Computed values

## Zn4Sn2SiGeN8 [P1], biaxial ε_∥ = -2%, (001) plane
PBE results
volume: 12.2 A^3/atom

## Sr2TiRuO6 [I4/m], biaxial ε_∥ = -1.6%, (001) plane
MACE-MPA-0 (machine-learned potential) results
volume: 12.3 A^3/atom